DFT results

1. O interstitial near the m-HfO₂(001)/a-SiO₂ interface, 2.1 Å into the monoclinic HfO2 from interface 1, bonded to 1 O at charge +2, bonded to 1 Hf + 2 Si at charge -2: TASK (remark: one site in one model; a metastable level in HSE06; includes a wider rearrangement of the stack; the defect moves or rebonds away from this site; not converged with the cell's size; its depth differs with its charge; the same calculation in HSE06 missed its lab check) +1/0 transition energy with respect to the valence-band top of monoclinic HfO₂ 0.39 eV